AgCuGa2O4 (No. 187) by r2SCAN+D3(BJ) -> calculated VBM–CBM gap 0.61 eV